With Boltzmann equation in PET-OMat, on a structure that the potential relaxed and DFT didn't, we obtain for Ca2VO4Cl [Pbcm, #57] (temperature: 300) a mean LTC at 300 K (phonon Boltzmann equation, machine-learned force field) of 1.36 W m-1 K-1, a κ_L along the highest-κ_L direction (BTE, MLIP, 300 K) of 1.71 W m-1 K-1, a lattice thermal conductivity along the least conductive direction at 300 K (BTE, machine-learned potential) of 0.99 W m-1 K-1, a MLIP-based Boltzmann-transport lattice thermal conductivity anisotropy (highest/lowest direction) at 300 K of 1.73, an isotopically pure mean κ_L at 300 K (MLIP, BTE) of 1.37 W m-1 K-1 and a phonon ⟨Γ/ω⟩ at 300 K (MLIP, BTE) of 5.38 %.
Calculations on La2MgTe4 [I-4m2, #119] (temperature: 300) with Boltzmann equation in PET-MAD, on a structure that the potential relaxed and DFT didn't yield a mean LTC at 300 K (phonon Boltzmann equation, machine-learned force field) of 3.11 W m-1 K-1, a κ_L along the highest-κ_L direction (BTE, MLIP, 300 K) of 3.59 W m-1 K-1, a lattice thermal conductivity along the least conductive direction at 300 K (BTE, machine-learned potential) of 2.16 W m-1 K-1, a MLIP-based Boltzmann-transport lattice thermal conductivity anisotropy (highest/lowest direction) at 300 K of 1.66, an isotopically pure mean κ_L at 300 K (MLIP, BTE) of 3.20 W m-1 K-1 and a phonon ⟨Γ/ω⟩ at 300 K (MLIP, BTE) of 1.00 %.
Calculations on cadmium germanium nitride [I-42d, #122] (temperature: 300, grain: 20) with Boltzmann equation in PET-MAD, on a structure that the potential relaxed and DFT didn't yield a mean LTC at 300 K (phonon Boltzmann equation, machine-learned force field) of 25.57 W m-1 K-1, a κ_L along the highest-κ_L direction (BTE, MLIP, 300 K) of 26.66 W m-1 K-1, a lattice thermal conductivity along the least conductive direction at 300 K (BTE, machine-learned potential) of 23.39 W m-1 K-1, a MLIP-based Boltzmann-transport lattice thermal conductivity anisotropy (highest/lowest direction) at 300 K of 1.14, an isotopically pure mean κ_L at 300 K (MLIP, BTE) of 26.81 W m-1 K-1 and a phonon ⟨Γ/ω⟩ at 300 K (MLIP, BTE) of 0.71 %.
Experiment gives SnO2 (P42/mnm) a thermal conductivity of 30.3 W/(m K) (ceramic, 311 K, 98% SnO2, bulk density 6.62 g/cm3). Calculations on tin dioxide [P42/mnm, #136] (temperature: 300) with Boltzmann equation in PET-MAD, on a structure that the potential relaxed and DFT didn't yield a mean LTC at 300 K (phonon Boltzmann equation, machine-learned force field) of 44.78 W m-1 K-1, a κ_L along the highest-κ_L direction (BTE, MLIP, 300 K) of 59.56 W m-1 K-1, a lattice thermal conductivity along the least conductive direction at 300 K (BTE, machine-learned potential) of 37.39 W m-1 K-1, a MLIP-based Boltzmann-transport lattice thermal conductivity anisotropy (highest/lowest direction) at 300 K of 1.59, an isotopically pure mean κ_L at 300 K (MLIP, BTE) of 47.47 W m-1 K-1 and a phonon ⟨Γ/ω⟩ at 300 K (MLIP, BTE) of 0.67 %.
With Boltzmann equation in PET-MAD, on a structure that the potential relaxed and DFT didn't, we obtain for BaAcCoNiC4 [P41] (temperature: 300) a mean LTC at 300 K (phonon Boltzmann equation, machine-learned force field) of 1.48 W m-1 K-1, a κ_L along the highest-κ_L direction (BTE, MLIP, 300 K) of 1.59 W m-1 K-1, a lattice thermal conductivity along the least conductive direction at 300 K (BTE, machine-learned potential) of 1.27 W m-1 K-1, a MLIP-based Boltzmann-transport lattice thermal conductivity anisotropy (highest/lowest direction) at 300 K of 1.25, an isotopically pure mean κ_L at 300 K (MLIP, BTE) of 1.49 W m-1 K-1 and a phonon ⟨Γ/ω⟩ at 300 K (MLIP, BTE) of 3.14 %.
Calculations on CuPd3O4 [Pmna] (temperature: 300) with Boltzmann equation in PET-MAD, on a structure that the potential relaxed and DFT didn't yield a mean LTC at 300 K (phonon Boltzmann equation, machine-learned force field) of 37.04 W m-1 K-1, a κ_L along the highest-κ_L direction (BTE, MLIP, 300 K) of 41.50 W m-1 K-1, a lattice thermal conductivity along the least conductive direction at 300 K (BTE, machine-learned potential) of 31.31 W m-1 K-1, a MLIP-based Boltzmann-transport lattice thermal conductivity anisotropy (highest/lowest direction) at 300 K of 1.33, an isotopically pure mean κ_L at 300 K (MLIP, BTE) of 39.35 W m-1 K-1 and a phonon ⟨Γ/ω⟩ at 300 K (MLIP, BTE) of 0.70 %.
Calculations on gamma-lithium metaborate (temperature: 300) with Boltzmann equation in PET-MAD, on a structure that the potential relaxed and DFT didn't yield a mean LTC at 300 K (phonon Boltzmann equation, machine-learned force field) of 32.20 W m-1 K-1, a κ_L along the highest-κ_L direction (BTE, MLIP, 300 K) of 32.84 W m-1 K-1, a lattice thermal conductivity along the least conductive direction at 300 K (BTE, machine-learned potential) of 30.92 W m-1 K-1, a MLIP-based Boltzmann-transport lattice thermal conductivity anisotropy (highest/lowest direction) at 300 K of 1.06, an isotopically pure mean κ_L at 300 K (MLIP, BTE) of 33.36 W m-1 K-1 and a phonon ⟨Γ/ω⟩ at 300 K (MLIP, BTE) of 0.80 %.
Calculations on AcZnAsO [P4/nmm, #129] (temperature: 300) with Boltzmann equation in PET-MAD, on a structure that the potential relaxed and DFT didn't yield a mean LTC at 300 K (phonon Boltzmann equation, machine-learned force field) of 4.66 W m-1 K-1, a κ_L along the highest-κ_L direction (BTE, MLIP, 300 K) of 6.09 W m-1 K-1, a lattice thermal conductivity along the least conductive direction at 300 K (BTE, machine-learned potential) of 1.78 W m-1 K-1, a MLIP-based Boltzmann-transport lattice thermal conductivity anisotropy (highest/lowest direction) at 300 K of 3.42, an isotopically pure mean κ_L at 300 K (MLIP, BTE) of 4.68 W m-1 K-1 and a phonon ⟨Γ/ω⟩ at 300 K (MLIP, BTE) of 2.81 %.